Computed values

HSE06 predicts that Al2AsSb (P-4m2) ((001) biaxial strain, ε = +1.2%) has an average volume per atom of 26.3 Å3/atom.